Simulation summary

According to r2SCAN, neutral interstitial Li (Li_i) in wurtzite magnesium telluride (tellurium-rich, 36 atoms/cell) has a defect formation enthalpy ΔH_f of 1.00 eV. According to PBE, neutral interstitial Ga (Ga_i) in theta-CuGa2 (gallium-rich, 24 atoms/cell) (remark: doubtful: it includes the strain energy of another functional's geometry) has a defect formation enthalpy ΔH_f of 2.09 eV. At the LAK level, a neutral As antisite on the P site (As_P) (site 1 of 4) in monoclinic As1 Ga1 In4 P4 [Cm, monoclinic] (30-site supercell, all Δμ = 0 relative to the elemental phases) (remark: doubtful: it includes the strain energy of another functional's geometry) shows a defect formation enthalpy ΔH_f of 0.15 eV. At the LDA level, a neutral Si antisite on the Cr site (Si_Cr) in A15 trichromium silicide (silicon-rich, 32 atoms/cell) (remark: doubtful: it includes the strain energy of another functional's geometry) shows a defect formation enthalpy ΔH_f of 0.46 eV. According to PBE, a neutral Cd antisite on the As site (Cd_As) in rhombohedral As1 Cd2 I1 [R3m, rhombohedral] (28-site supercell, all Δμ = 0 relative to the elemental phases) (remark: doubtful: it includes the strain energy of another functional's geometry) has a defect formation enthalpy ΔH_f of 1.60 eV. According to LDA, a neutral vacant In site (Va_In) in hexagonal Ga1 In1 Se2 [P-6m2, hexagonal] (32-site supercell, all Δμ = 0 relative to the elemental phases) has a defect formation enthalpy ΔH_f of 2.58 eV. According to PET-MAD-S 1.6 (machine-learned potential), a neutral vacant Se site (Va_Se) (site 3 of 4) in trigonal Se4 Te2 Zr3 [P3m1, trigonal] (36-site supercell, all Δμ = 0 relative to the elemental phases) (remark: doubtful: it includes the strain energy of another functional's geometry) has a defect formation enthalpy ΔH_f of 3.59 eV. At the vdW-DF-cx level, neutral interstitial H (H_i) in tetragonal Ba2 O6 Sb1 V1 [P4/mmm, tetragonal] (30-site supercell, all Δμ = 0 relative to the elemental phases) (remark: doubtful: it includes the strain energy of another functional's geometry) shows a defect formation enthalpy ΔH_f of 0.42 eV. At the PBEsol level, a neutral O interstitial in rock-salt SnSe [Fm-3m] (32-atom cell, from the pure elements) (remark: doubtful) shows a defect formation enthalpy ΔH_f of -1.06 eV. According to PBE, a neutral S vacancy in NaLuS2 [R-3m] (28-atom cell, from the pure elements) has a defect formation enthalpy ΔH_f of 4.58 eV. According to PET-OMat-S (machine-learned potential), neutral interstitial Li (Li_i) in tetragonal silver(I) iodide [I-4m2, tetragonal] (32-atom supercell at +3% equibiaxial strain parallel to (001), Ag-rich growth conditions) has a defect formation enthalpy ΔH_f of -0.74 eV. According to PBE+D3(BJ), a neutral vacant Te site (Va_Te) (next to 3 Bi) in rhombohedral Bi1 Sb1 Se1 Te2 [R3m, rhombohedral] (35-site supercell, all Δμ = 0 relative to the elemental phases) has a defect formation enthalpy ΔH_f of 1.58 eV.